## clean (0001) facet of Ru, reaction C6H17N2Si* → CH2* + C5H15N2Si* at a full inhibitor layer of bis(dimethylamino)dimethylsilane (bound by SiMe2(NMe2)2 → SiC6H17N2* + ½ H2; 1.9 per nm²), 1.57 nm² cell
r2SCAN+rVV10 results
Bader partial charge on the reacting Si atom in the transition-state structure: 2.83 e
Bader partial charge on the reacting C atom in the transition-state structure: -1.02 e

## clean (110) facet of Mo, reaction Si(OH)(OtBu)3 → Si(OtBu)3* + OH* (Si(OH)(OtBu)3 = tris(tert-butoxy)(hydroxy)silane) at a full inhibitor layer of aniline (bound by aniline → C6H6N* + ½ H2; 2.6 per nm²), 1.54 nm² cell
r2SCAN+rVV10 results
remark: an unconfirmed saddle; the inhibitors move aside, over an unknown barrier
Bader partial charge on the reacting Si atom in the transition-state structure: 2.92 e
Bader partial charge on the reacting O atom in the transition-state structure: -1.24 e

## monoclinic HfO₂(1̄11) hydroxylated to 2.3 OH/nm² at terminal sites and 2.3 OH/nm² at bridging sites, reaction O-[C3H9Si]* + MoO2Cl2 → O-MoOCl2(O[C3H9Si])* at a full inhibitor layer of (dimethylamino)trimethylsilane (bound by SiMe3(NMe2) + H* → SiC3H9* + C2H7N; 3.1 per nm²), less one molecule per cell,, 1.31 nm² cell
r2SCAN+rVV10 results
remark: the reference layer relaxed to a lower form
Bader partial charge on the reacting Si atom in the transition-state structure: 3.00 e
Bader partial charge on the reacting Mo atom in the transition-state structure: 2.66 e

## a-SiO₂ slab with 4.1 surface OH per nm², reaction O-H* + SiH2I2 → O-SiHI2* + H2 at a full inhibitor layer of (dimethylamino)trimethylsilane (bound by SiMe3(NMe2) + H* → SiC3H9* + C2H7N; 2.8 per nm²), less one molecule per cell,, 1.45 nm² cell
r2SCAN+rVV10 results
remark: an unconfirmed saddle; one patch of a glass that a learned potential made; the slab has a lower form
Bader partial charge on the reacting Si atom in the transition-state structure: 2.60 e

## bare CoSi₂(111) with the surface stacking sequence Si/Co/Si, reaction Hf(NMe2)4 → C8H23HfN4* + H* (by C-H scission; Hf(NMe2)4 = tetrakis(dimethylamido)hafnium) at a full inhibitor layer of butanethiol (bound by BuSH → C4H9S* + H*; 3.6 per nm²), less one molecule per cell,, 1.10 nm² cell
r2SCAN+rVV10 results
Bader partial charge on the reacting Si atom in the transition-state structure: 0.99 e
Bader partial charge on the reacting C atom in the transition-state structure: -0.05 e
Bader partial charge on the reacting H atom in the transition-state structure: -0.06 e

## H-terminated 4H-SiC(0001) (one H per surface Si atom), reaction Si-H* + Hf(MeCp)2Me(OMe) → Si-OMe* + HfH(MeCp)2Me (Hf(MeCp)2Me(OMe) = methoxo(methyl)bis(methylcyclopentadienyl)hafnium), 0.98 nm² cell
r2SCAN+rVV10 results
remark: on the hexagonally stacked one of this polytype's two terraces
Bader partial charge on the reacting Si atom in the transition-state structure: 2.85 e
Bader partial charge on the reacting H atom in the transition-state structure: -0.67 e
Bader partial charge on the reacting Hf atom in the transition-state structure: 2.22 e
Bader partial charge on the reacting O atom in the transition-state structure: -1.31 e

## bare WC(0001), ending in W, reaction C4H12NSi* → CH3* + C3H9NSi* at a full inhibitor layer of (dimethylamino)trimethylsilane (bound by SiMe3(NMe2) → SiC4H12N* + CH3*; 1.1 per nm²), 0.88 nm² cell
r2SCAN+rVV10 results
Bader partial charge on the reacting Si atom in the transition-state structure: 1.30 e
Bader partial charge on the reacting C atom in the transition-state structure: -0.38 e
Bader partial charge on the reacting N atom in the transition-state structure: -1.47 e

## bare W(110), reaction SiH3(NSi2H6) → SiH3* + NSi2H6* at a full inhibitor layer of butanethiol (bound by BuSH → C4H9S* + ½ H2; 6.1 per nm²), less one molecule per cell,, 1.48 nm² cell
r2SCAN+rVV10 results
remark: other bonds change too; the inhibitors move aside, over an unknown barrier; the reference layer relaxed to a lower form
Bader partial charge on the reacting Si atom in the transition-state structure: 1.39 e
Bader partial charge on the reacting N atom in the transition-state structure: -2.22 e